[TASK] a Si dangling bond (backed by three N) with As in place of the Si near the interface of Si3N4 on the polar faces of GaN, 1.0 Å into the amorphous Si3N4 from interface 2, the N face, (000-1), of GaN against Si3N4 (remark: one site in one model; shallow levels aren't counted): lowest-energy charge state over the entire GaN bandgap = 0.00 e